First-principles data

Q: What does HSE06-D3(BJ)//r2SCAN+rVV10 give for the etch step (*O)Si(CH3)3 + H2O(g) → *OH + Si(CH3)3(OH)(g) (H2O breaking the last Si-O back bond) on TMS-capped α-cristobalite SiO<sub>2</sub>(101) (2.4 OTMS/nm², 2.4 OH/nm²) (in-plane supercell area: 1.63 nm2) (remark: not checked against measurements)?
A: The adsorption energy before reaction (negative if bound) is -0.75 eV, the reaction energy (from the separated reactants to the separated products) is 0.22 eV, the reaction energy (from the separated reactants to the adsorbed products, before desorption) is -0.72 eV and the desorption energy of the gaseous product is 0.94 eV.

Q: What does r2SCAN+rVV10//rev-vdW-DF2 give for the reaction Ti(N(CH3)2)3Cp(g) + Si2H6(g) → TiSi2(s) + 3 CH3NCH2(g) + 5/2 C2H4(g) + 2 H2(g) (remark: this method missed its lab check, putting depositions too far uphill)?
A: The electronic reaction energy is 4.19 eV, the reaction free energy with each gas at 1 bar (200 °C) is 0.08 eV, the reaction free energy with each gas at 1 bar (300 °C) is -0.71 eV and the reaction free energy with each gas at 1 bar (400 °C) is -1.50 eV.

Q: What does r2SCAN-D4//ωB97X-D3(BJ) give for the reaction NbOF(g) → NbF(g) + O(g) (remark: not checked against measurements)?
A: The bond dissociation energy at 0 K is 7.54 eV.

Task: estimate the HSE06 ΔSCF on r2SCAN+rVV10 geometries result for an N atom (bonded to 2 C and Hf, and to Si of the surface; one of 2 alike) of intact adsorbed HfCp(NMe2)3 on unpassivated silicon (100) in the p(2×2) tilted-dimer structure (adsorbed at a surface density of 0.85 × 10¹⁴ per cm²) (remark: not checked against measurements; partly dissociated, with a bond stretched by over 18%).
Answer: core-level N 1s binding-energy shift (relative to N bonded to 2 C and Hf in gaseous HfCp(NMe2)3) 1.94 eV

Q: What does ωB97M-V//r2SCAN+rVV10 give for atomic H adsorbed on a free monolayer of h-BN (coverage 0.74 per nm²) (remark: not checked against measurements)?
A: The adsorption energy (negative if bound) is 0.02 eV and the adsorption energy (against half a free H2 molecule) is 2.38 eV.

Q: What does ωB97M-V//ωB97X-D3(BJ) give for the dissociation of Rh(C<sub>2</sub>H<sub>4</sub>)<sub>2</sub>⁺ into Rh(C<sub>2</sub>H<sub>4</sub>)⁺ and C<sub>2</sub>H<sub>4</sub> in the gas phase (remark: not checked against measurements; a ground state's spin is unsure)?
A: The dissociation energy at 0 K is 1.44 eV.

Q: What does HSE06 on r2SCAN geometries give for an O atom (bonded to 1 In, 1 Ga and 1 Zn; 3.52 Å from the defect) at interstitial H (charge -1; as a hydroxyl; nearest metals Zn at 2.6 Å, Zn at 2.7 Å, In at 2.7 Å, In at 2.9 Å and Zn at 3.4 Å) in amorphous InGaZnO4 (remark: such values missed their lab check; a learned potential made the glass; it may ionize in a larger cell; metals trap two of the electrons, and in HSE06 such forms are almost never as stable as charge +1)?
A: The quadrupole coupling C_Q of ¹⁷O is 4.81 MHz.

Q: What does transition-state theory on RPBE//r2SCAN+rVV10 give for the etch step HF(g) → F (on 3 Ru) + H (on 3 Ru) (HF breaking its H-F bond) on bare Ru(0001) surface (in-plane supercell area: 1.01 nm2) (remark: not checked against measurements)?
A: The log10 of the rate of crossing the barrier in s⁻¹ (from the gas at 1 Torr, per free site, 25 °C) is -3.8, the log10 of the rate of crossing the barrier in s⁻¹ (from the gas at 1 Torr, per free site, 250 °C) is -0.8 and the log10 of the rate of crossing the barrier in s⁻¹ (from the gas at 1 Torr, per free site, 600 °C) is 1.0.